Calculations on Pt₅Ag₃ (space group Amm2, No. 38) ((001) in-plane biaxial strain of +0.5%) with DFT-PBEsol yield a density of states within about 0.2 eV of the Fermi level of 0.805 states/eV per atom, an energy relative to the unstrained cell of 0.831 meV/atom and a mean in-plane stress, positive in tension of 1.647 GPa. Calculations on GeCl₂F (space group I4/mmm, No. 139) with B1WC yield a computed band gap of 2.14 eV. Calculations on C14H16Cl2N2O6 (space group P-1) (+1.2% biaxial strain in the (100) plane) with HSE06+D3(BJ) yield a computed band gap of 2.46 eV. With hybrid DFT (HSE06), we obtain for Sc₂VAsO₈ (space group Amm2, No. 38) ((001) in-plane biaxial strain of +1.5%) a longest distance from O to its first shell of neighbours of 1.766 Å and a strain normal to the (001) plane of -1.493 %. Calculations on ZrNbSe₄ (space group P2/m, No. 10) (uniaxially strained by +1.5% along [001]) with v2-sregTM yield a density of states within about 0.2 eV of the Fermi level of 0.454 states/eV per atom. Calculations on Pb₂OPo (space group P4/nmm, No. 129) with DFT-PBEsol (remark: doubtful) yield a mean electronic relative permittivity of 23.42 and a long-wavelength refractive index (mean over directions) of 4.840. With DFT-PBEsol, we obtain for CaLaZn (space group I4mm) a formation energy of -0.15 eV/atom. Calculations on MoFe₂Pt (space group I4̄m2, No. 119) with DFT (LDA) yield a lowest optical phonon at the zone centre (negative if imaginary) of 144.7 cm⁻¹. With DFT (r2SCAN), we obtain for Hg₂Be₃S₄Se (space group I4̄m2, No. 119) (remark: without LO-TO splitting) a highest zone-center phonon of 582 cm-1. With AM05, we obtain for TiAu2 (space group I4/mmm) (-0.75% biaxial strain in the (110) plane) (remark: doubtful: the smearing may have much effect on the result) a magnetic moment of 0.05 μB/atom. Calculations on Ti₂ZrC (space group P6₃/mmc, No. 194) with DFT-PBEsol yield a density of 5.453 g/cm³, a mean distance to the nearest neighbour of 2.333 Å, a lattice constant a of 3.033 Å, a lattice constant c of 15.21 Å and a mean distance from the Zr site to its 12 nearest neighbours of 3.102 Å. With DFT (r2SCAN), we obtain for HgSnAs (space group C2) a density of 7.920 g/cm³, a mean distance to the nearest neighbour of 2.618 Å, a lattice constant a of 7.493 Å, a lattice constant b of 7.009 Å, a lattice constant c of 7.222 Å and a β of the conventional cell of 119.3 °.